Computed values

A zinc dopant on an aluminum site in chalcopyrite lithium aluminum ditelluride (substituted fraction x = 1/10) was studied in DFT (r2SCAN), where its substitution energy equals 1.46 eV. Within HSE06+D3(BJ), a sulfur dopant on a tellurium site (site 1 of 4) in HfZrTa<sub>2</sub>Te<sub>8</sub> (space group No. 164) (substituted fraction x = 1/24) is found to have a substitution energy of -0.86 eV. A molybdenum dopant on a platinum site in Cu3Au-type PtCu<sub>3</sub> (substituted fraction x = 1/8) was studied in DFT (PBEsol), where its substitution energy equals 2.26 eV. A magnesium dopant on a tungsten site in hexagonal tungsten mononitride (space group No. 187) (substituted fraction x = 1/18) was studied in PET-MAD-S 1.6 (machine-learned potential), where its substitution energy equals -2.89 eV. Within DFT (r2SCAN), Nb substituting for Ta (site 1 of 3) in TiTaC2 (space group P4mm) (1 in 12) is found to have a substitution energy of 0.17 eV. As substituting for Bi (site 1 of 2) in Ca2Bi2O7 (space group Imma) (1 in 8) was studied in hybrid DFT (HSE06) (remark: doubtful: it includes the strain energy of another functional's geometry), where its substitution energy equals -1.45 eV. A niobium dopant on a zirconium site (12-fold site) in Zr<sub>6</sub>SiSb<sub>2</sub> (space group No. 157) (substituted fraction x = 1/18) was studied in PET-OMat-S (machine-learned potential), where its substitution energy equals 0.44 eV. An antimony dopant on a bismuth site in eulytine (bismuth orthosilicate) (substituted fraction x = 1/8) was studied in SevenNet-0 (machine-learned potential), where its substitution energy equals 0.02 eV. Within DFT (PBEsol), Y substituting for Ca in CaScNi2Al4 (space group Amm2) (1 in 4) is found to have a substitution energy of -0.85 eV. Within r²SCAN+D3(BJ), a chlorine dopant on a sulfur site (site 1 of 4) in Hf<sub>4</sub>S<sub>4</sub>Se<sub>3</sub>Te (space group No. 156) (substituted fraction x = 1/12) is found to have a substitution energy of 0.15 eV. A niobium dopant on a hafnium site in HfCu<sub>2</sub> (space group No. 139) (substituted fraction x = 1/9) was studied in MACE-MPA-0 (machine-learned potential), where its substitution energy equals 1.00 eV. Within r²SCAN+D3(BJ), a nitrogen dopant on an oxygen site in Ti<sub>3</sub>SiO (space group No. 63) (substituted fraction x = 1/6) is found to have a substitution energy of 1.47 eV. A magnesium dopant on a calcium site (14-fold site) in Ca<sub>9</sub>Sn<sub>3</sub>O<sub>2</sub> (space group No. 164) (substituted fraction x = 1/18) was studied in DFT (PBEsol), where its substitution energy equals 1.14 eV. An antimony dopant on a silicon site (site 2 of 2) in Pt<sub>4</sub>Ni<sub>2</sub>GeSi<sub>2</sub> (space group No. 6) (substituted fraction x = 1/8) was studied in DFT (LDA) (remark: doubtful: it includes the strain energy of another functional's geometry), where its substitution energy equals 2.43 eV. A niobium dopant on a titanium site (next to 3 Se and 3 Te) in Ti<sub>2</sub>Pd<sub>3</sub>Te<sub>8</sub>Se<sub>2</sub> (space group No. 156) (substituted fraction x = 1/6) was studied in DFT (LDA) (remark: doubtful: it includes the strain energy of another functional's geometry), where its substitution energy equals 1.24 eV. In substituting for Cd (site 2 of 7) in MgCd7S4Se4 (space group P1) (1 in 14) was studied in DFT (PBEsol), where its substitution energy equals 0.83 eV.